Compound	Symmetry	System	Theory	Remark	Result
Cd3O7Ti2	Cmc2_1, no. 36	-	r2SCAN	-	lattice thermal conductivity in its best direction at 300 K by the Boltzmann equation in r2SCAN 2.63 W/(m K)
Cu2BeSnTe4	I-4	-	strained cells' stresses (r2SCAN+rVV10)	-	longitudinal modulus, as AMSET was given it 93 GPa
MoN4Sc3	P-1, no. 2	-	r2SCAN	-	net magnetic moment 0.0 μB per atom
Au2Cd3In	P3m1, no. 156	-	r2SCAN	-	spin polarisation of the current, negative for the minority spin 0.00 %; lowest plasma frequency of any direction 7.03 eV; highest plasma frequency of any direction 8.33 eV; resistivity times mean free path 10.6 10⁻¹⁶ Ω m²; resistivity times mean free path, along the best axis 9.6 10⁻¹⁶ Ω m²; resistivity times mean free path, along the worst axis 13.0 10⁻¹⁶ Ω m²
NdFeGe2	Cmcm	no spin	r2SCAN	-	volume 19 Å³ per atom
TiV5C4	C2/m	-	r2SCAN	-	shear modulus 114 GPa; Young's modulus 293 GPa
Cs2NdO15P5	Cc, no. 9	-	r2SCAN	-	volume 15 Å³ per atom
Mo2GaC MAX phase	P63/mmc	(10-10) surface	r2SCAN	-	work function 4.2 eV
CTi2	R-3m, no. 166	spin-paired calculation	r2SCAN	-	density 4.52 g/cm³; cohesive energy 6.38 eV/atom; states at Fermi level 0.675 per eV per atom
AlFe2Tb	P-3m1, no. 164	-	r2SCAN	4f moments left out	net magnetic moment 1.1 μB per atom
BMn6Si2	P-62m, no. 189	gap: HSE06, wavelength: 248, period: 100, width: 30, height: 150	an index that was given by hand	with an index that was given by hand	wire-grid extinction ratio at 248 nm 24.6 dB; wire-grid transmittance at 248 nm 46 %; film's refractive index n at 248 nm 1.66; film's extinction coefficient k at 248 nm 2.29
Pd8Te	I4/mmm, no. 139	(301) face	r2SCAN	-	surface energy 1.2 J/m²
monoclinic Ag3O4V	-	-	HSE06	-	complexity factor of the electrons in HSE06 2.1; electron mass in HSE06, in the lightest direction 0.88 mₑ; electron mass in HSE06, in the heaviest direction 3.82 mₑ; least vertical distance from the electrons' band to the next, near its edge, in HSE06 0.87 eV; assured complexity factor of the electrons in HSE06 2.1; assured density-of-states mass of the electrons in HSE06 2.54 mₑ
Cs2Li2O4Ti	P-1, no. 2	-	r2SCAN	-	density 4.23 g/cm³; energy above competing phases -14 meV/atom; cohesive energy 4.71 eV/atom
Rb3Au7	Cmmm	-	r2SCAN	-	bulk modulus 55 GPa
AgAu4In	C2/m, no. 12	-	Meep, on r2SCAN	-	wire-grid extinction ratio at 248 nm 15.8 dB; wire-grid transmittance at 248 nm 40 %